First-principles data

| Formula | Space group | System | experiment | Functional | Calculated bandgap energy [eV] |
|---|---|---|---|---|---|
| Mg3Cu3In | R-3m | - | - | r2SCAN+SOC | 0.00 |
| Sr2H2BrI | P4mm | - | - | HSEsol | 4.31 |
| B8 BaO | - | started as P63/mmc | BaO (Fm-3m): band gap 3.8 eV | GW (G0W0@PBEsol) | 3.70 |
| HgCdSTe | P3m1 | - | - | r2SCAN | 0.00 |